crystal & case & theory & remark & result \\
\hline
gallium substituting for hafnium near the interface of amorphous HfO$_{2}$ on amorphous In$_{3}$GaZn$_{2}$O$_{8}$ & 2.0 Å into the amorphous HfO2 from interface 2, at a site bonded to 7 O & HSE06 & one site in one model; involves a charge at which the stack's own anions bond to each other; this method missed its lab check & thermodynamic transition level ε(+1/-1) relative to the valence band maximum of amorphous In$_{3}$GaZn$_{2}$O$_{8}$ 1.34 eV; trap depth below the conduction band of amorphous In$_{3}$GaZn$_{2}$O$_{8}$, +1/-1 transition 0.92 eV; thermodynamic transition level ε(+1/-1) relative to the valence band maximum of amorphous HfO$_{2}$ 1.29 eV; trap depth below the conduction band of amorphous HfO$_{2}$, +1/-1 transition 4.27 eV \\
O interstitial near the amorphous Al$_{2}$O$_{3}$/amorphous In$_{3}$GaZn$_{2}$O$_{8}$ interface & 6.2 Å into the amorphous In3GaZn2O8 from interface 2, bonded to 1 In + 2 O at charge +2, bonded to 2 In + 1 Zn at charge -2 & HSE06 & one site in one model; a metastable level; the glass itself may hold the carrier; the defect moves or rebonds away from this site; not converged with the cell's size; its depth differs with its charge; this method missed its lab check & thermodynamic transition level ε(-1/-2) relative to the valence band maximum of amorphous In$_{3}$GaZn$_{2}$O$_{8}$ 1.39 eV; trap depth below the conduction band of amorphous In$_{3}$GaZn$_{2}$O$_{8}$, -1/-2 transition 0.87 eV; thermodynamic transition level ε(-1/-2) relative to the valence band maximum of amorphous Al$_{2}$O$_{3}$ 1.86 eV; trap depth below the conduction band of amorphous Al$_{2}$O$_{3}$, -1/-2 transition 3.58 eV \\